Simulation summary

Na2CaGe [Fm-3m] by PBEsol → min. optical phonon freq. at Γ (imag. as negative) 82.38 cm⁻¹
LaAlTiO5 [C2/c] by MACE-MPA-0 (machine-learned potential) → min. optical phonon freq. at Γ (imag. as negative) 50.64 cm⁻¹
CeCdPO [R-3m] by MACE-MPA-0 (machine-learned potential) → min. optical phonon freq. at Γ (imag. as negative) 60.74 cm⁻¹
C3H5AuFN [P2_1/m] by SevenNet-l3i5+D3(BJ) (machine-learned potential) → min. optical phonon freq. at Γ (imag. as negative) 37.75 cm⁻¹
BaRhO6Cl [P312] by MACE-MPA-0 (machine-learned potential) → min. optical phonon freq. at Γ (imag. as negative) -120.8 cm⁻¹
Zr3TiSe8 [Cmmm] by MACE-MPA-0 (machine-learned potential) → min. optical phonon freq. at Γ (imag. as negative) 12.67 cm⁻¹
Mg2Y2O5 [P6_3/mmc] by PBEsol → min. optical phonon freq. at Γ (imag. as negative) 44.87 cm⁻¹
Rh5CuAl6 [Cmmm] by SevenNet-l3i5 (machine-learned potential) → min. optical phonon freq. at Γ (imag. as negative) 82.17 cm⁻¹
CaNi2Al [P4/mmm] by PBEsol → min. optical phonon freq. at Γ (imag. as negative) 139.7 cm⁻¹
Ra2SH2 [I4/mmm] by PBEsol → min. optical phonon freq. at Γ (imag. as negative) 50.66 cm⁻¹, one-third of the trace of the high-frequency dielectric tensor 5.216, strong optical absorption onset E_onset at 10 μm⁻¹ 3.218 eV, R(589 nm) 19.72 %, optical constant n at 589 nm 2.597, imaginary part of the refractive index at 589 nm 0.009
Pt3RuNi4 [Pmm2] by PBEsol → min. optical phonon freq. at Γ (imag. as negative) 57.67 cm⁻¹
TaFeSb [P6_3mc] by SevenNet-0 (machine-learned potential) → min. optical phonon freq. at Γ (imag. as negative) 61.28 cm⁻¹